Calculated properties

With rVV10, we obtain for a 2D form of S$_3$SeSnZr [#31] (thickness 1 layer) (remark: doubtful) an electron affinity of 6.32 eV.
With r2SCAN meta-GGA, we obtain for a 2D form of SSeW [#51] (2 monolayers) an electron affinity of 3.87 eV.
With HLE16, we obtain for the (11-20) surface plane of MnO$_6$PbTe [#149] (7.7 Å thick film) (remark: not the ground state) an electron affinity of 7.55 eV.
Calculations on the (11-20) surface plane of Cd$_2$HgO$_3$ [#166] (6.8 Å thick film) with r²SCAN+rVV10 yield an electron affinity of 4.44 eV.
With r2SCAN meta-GGA, we obtain for the (010) surface of CdHg2Zn2Te5 [R3m] (8.9 Å film) an electron affinity of 3.88 eV.
With r2SCAN meta-GGA, we obtain for the (100) surface plane of Cs$_3$FH$_2$ [#139] (8.7 Å thick film) an electron affinity of 0.48 eV.
Calculations on the (11-20) surface of InGaP2 [R-3m] (9.9 Å film) with vdW-DF3-opt2 yield an electron affinity of 4.35 eV.
Calculations on the (100) surface plane of barite-type BF$_4$K (13.0 Å thick film) with DFT-LDA yield an electron affinity of 1.06 eV.